Simulation summary

| formula | system | functional | remark | result |
|---|---|---|---|---|
| clean tungsten (110) surface | reaction Mo(NtBu)2(NMe2)2 → Mo(NtBu)2(NMe2)* + NMe2* (Mo(NtBu)2(NMe2)2 = bis(tert-butylimido)bis(dimethylamido)molybdenum) at a full inhibitor layer of acetylacetone (enol) (bound by Hacac → C5H7O2* + ½ H2; 2.7 per nm²), less one molecule per cell,, 1.48 nm² supercell, gas pressure 10 Pa | transition-state theory on r2SCAN+rVV10 | not checked against measurements; a product has no bond to the surface, and might desorb; its electronic state is in doubt; with estimated vibrations | base-10 logarithm of the reverse rate coefficient in s⁻¹ at 250 °C 6.9 |
| amorphous HfO2 with 6.7 OH/nm² | reaction [C4H4N]* + HfCl4 → Cl* + [C4H4N]HfCl3 at a full inhibitor layer of pyrrole (bound by pyrrole + OH* → C4H4N* + H2O; 3.3 per nm²), 1.19 nm² supercell, gas pressure 10 Pa | transition-state theory on optB88-vdW//r2SCAN+rVV10 | not checked against measurements; from a constrained structure, not a true saddle; in the adsorbed product the ligand only bridges to the surface; one patch of a glass that a learned potential made; other bonds change too; the products lie above the transition state; with estimated vibrations | base-10 logarithm of the reverse rate coefficient in s⁻¹ at 250 °C 8.6 |
| pristine TiN(100) | reaction WF6 → WF5* + F* at a full inhibitor layer of acetic acid (bound by AcOH → C2H3O2* + ½ H2; 5.6 per nm²), 1.78 nm² supercell, gas pressure 10 Pa | transition-state theory on r2SCAN+rVV10 | not checked against measurements; from a constrained structure, not a true saddle; other bonds change too; the inhibitors move aside, over an unknown barrier; with estimated vibrations | base-10 logarithm of the reverse rate coefficient in s⁻¹ at 400 °C 8.5 |
| amorphous Al2O3 with 7.2 OH/nm² | reaction O-H* + SiH2Cl2 → O-SiH2Cl* + HCl, 1.11 nm² supercell, gas pressure 10 Pa | transition-state theory on HSE06-D3(BJ)//r2SCAN+rVV10 | r2SCAN+rVV10 missed its lab check on sticking probabilities; one patch of a glass that a learned potential made; other bonds change too; the saddle covers only part of the step; the slab has a lower form | base-10 logarithm of the reverse rate coefficient in s⁻¹ at 250 °C 8.5; decadic logarithm of the reaction probability per incident molecule at 250 °C 0.0 |
| clean ruthenium (0001) surface | reaction TiCl4 → TiCl4* (between the inhibitors) at a full inhibitor layer of bis(dimethylamino)dimethylsilane (bound by SiMe2(NMe2)2 → SiC6H17N2* + ½ H2; 1.9 per nm²), 1.57 nm² supercell, gas pressure 10 Pa | transition-state theory on optB88-vdW//r2SCAN+rVV10 | not checked against measurements; from a constrained structure, not a true saddle; other bonds change too; the inhibitors move aside, over an unknown barrier; the top may be a constrained point on the way into the layer; with estimated vibrations | base-10 logarithm of the reverse rate coefficient in s⁻¹ at 250 °C -0.4 |
| clean molybdenum (110) surface | reaction Mo(cht)(CO)3 → Mo(cht)(CO)2* + CO* (Mo(cht)(CO)3 = tricarbonyl(cycloheptatriene)molybdenum) at a full inhibitor layer of aniline (bound by aniline → C6H6N* + ½ H2; 2.6 per nm²), 1.54 nm² supercell, gas pressure 10 Pa | transition-state theory on rev-vdW-DF2//r2SCAN+rVV10 | not checked against measurements; a higher saddle may lie on the way; from a constrained structure, not a true saddle; with estimated vibrations | base-10 logarithm of the reverse rate coefficient in s⁻¹ at 250 °C -1.8; decadic logarithm of the reaction probability per incident molecule at 250 °C -21.3 |
| clean copper (111) surface | reaction Hf(NMe2)4 → C8H23HfN4* + H* (by C-H scission; Hf(NMe2)4 = tetrakis(dimethylamido)hafnium) at a full inhibitor layer of butanethiol (bound by BuSH → C4H9S* + ½ H2; 6.1 per nm²), less one molecule per cell,, 1.48 nm² supercell, gas pressure 10 Pa | transition-state theory on rev-vdW-DF2//r2SCAN+rVV10 | not checked against measurements; a higher saddle may lie on the way; a product has no bond to the surface, and might desorb; with estimated vibrations | base-10 logarithm of the reverse rate coefficient in s⁻¹ at 250 °C -2.5 |
| bare (001) face of TiSi2 in the C54 structure (Strukturbericht notation) | reaction Mo(MeCp)(CO)2(NO) → O* + C8H7MoNO2* (Mo(MeCp)(CO)2(NO) = dicarbonyl(methylcyclopentadienyl)(nitrosyl)molybdenum), 1.57 nm² supercell, gas pressure 10 Pa | transition-state theory on optB88-vdW//r2SCAN+rVV10 | r2SCAN+rVV10 missed its lab check on sticking probabilities; other bonds change too; the slab has a lower form | base-10 logarithm of the reverse rate coefficient in s⁻¹ at 250 °C -13.2; decadic logarithm of the reaction probability per incident molecule at 250 °C 0.0 |